Calculated properties

At the DFT-PBE level, CsCl-type VMn shows a density of states within about 0.2 eV of the Fermi level of 0.371 states/eV per atom and a mean Fermi velocity of 4.885 10⁵ m/s.